Computed values

1. gas-phase reaction Bi(OiPr)3 → Bi(OiPr)2 + OiPr: a collision-limit estimate on ωB97M-V//PBE0-D3(BJ) (remark: not checked against measurements) common logarithm of an upper bound on the high-pressure-limit rate constant in s⁻¹ at 200 °C -10.0, common logarithm of an upper bound on the high-pressure-limit rate constant in s⁻¹ at 300 °C -4.7, common logarithm of an upper bound on the high-pressure-limit rate constant in s⁻¹ at 400 °C -0.9
2. a-HfO2 (6.7 OH/nm²), bis(2,4-dimethylpentadienyl)ruthenium adsorbed, simulation cell cross-section 1.19 nm²: transition-state theory on r2SCAN+rVV10 (remark: not checked against measurements; one patch of a glass that a learned potential made) Arrhenius parameter E_a of molecular desorption at 250 °C 1.37 eV, log10 A (s⁻¹), molecular desorption, 250 °C 17.9, log10 k_des (k_des in s⁻¹) for desorption of the intact molecule at 150 °C 1.5, log10 k_des (k_des in s⁻¹) for desorption of the intact molecule at 250 °C 4.7, log10 k_des (k_des in s⁻¹) for desorption of the intact molecule at 350 °C 6.8, log10 k_des (k_des in s⁻¹) for desorption of the intact molecule at 450 °C 8.3
3. amorphous oxide of In and Zn in the atomic ratio 1:3, Zn atom (bonded to 3 O; to 4 O without the defect; 1.61 Å from the defect) at an O vacancy (charge 0; the missing O was bonded to 1 In and 3 Zn; nearest metals Zn at 1.6 Å, Zn at 1.8 Å, In at 1.9 Å, Zn at 3.1 Å and Zn at 3.2 Å): LAK on r2SCAN geometries (remark: such values missed their lab check; a learned potential made the glass; it may ionize in a larger cell) ⁶⁷Zn C_Q 25.3 MHz
4. interstitial H near the Si(001)/Si4O5N2 interface, 2.5 Å into the Si from interface 2, bonded to 2 Si at charge +1, bonded to 1 Si at charge -1: hybrid DFT (HSE06) (remark: one site in one model; its depth differs with its charge; this method missed its lab check) thermodynamic transition level ε(+1/-1) relative to the Si valence band maximum 0.72 eV, E_C − E_t (+1/-1, Si) 0.40 eV, (+1/-1) charge transition level above the VBM of amorphous Si4O5N2 2.93 eV, depth of the (+1/-1) defect level below the conduction band edge of amorphous Si4O5N2 3.07 eV
5. AlH3(N(CH3)3)* → AlH3* + N(CH3)3* on Al/Ir-terminated IrAl(110): rev-vdW-DF2 (remark: this method puts whole depositions too far uphill; a bond is so stretched that an adsorbate may be little more than its pieces) ΔE of reaction with adsorbates at infinite separation 0.22 eV
6. amorphous In-Ga oxide (In:Ga = 3:1), Ga atom (neighbours O at 1.80, 1.87 and 1.87 Å; nearest metal In at 3.04 Å; 1.69 Å from the defect) with the most spin in its sphere at an O vacancy (charge +1; the missing O was bonded to 1 In and 2 Ga; nearest metals Ga at 1.7 Å, In at 2.1 Å, Ga at 2.4 Å, Ga at 2.7 Å and Ga at 3.5 Å): DFT (r2SCAN) (remark: a learned potential made the glass; this form is never the stable one in HSE06) s-orbital spin population in the atom's PAW sphere 0.063 electrons, on-site p spin magnetisation within the PAW radius 0.085 electrons, net spin of d character in the atom's projector augmented-wave sphere 0.011 electrons
7. bilayer of a-HfO2 on top of a-InGaZn4O7, O atom (bonded to 3 Zn at 1.96 to 2.09 Å and 1 Hf at 2.21 Å; 1.5 Å into the amorphous InGaZn4O7 from the interface) in a stack: HSE06 ΔSCF (remark: atoms' shifts narrowly missed their lab check; one small model of the interface) O 1s chemical shift from the average binding energy in the bulk-like region of the amorphous InGaZn4O7 -0.69 eV
8. random hcp Ru0.917Ti0.083 alloy: DFT (r2SCAN) mean QTAIM (Bader) charge of Ru -0.13 e, mean QTAIM (Bader) charge of Ti 1.44 e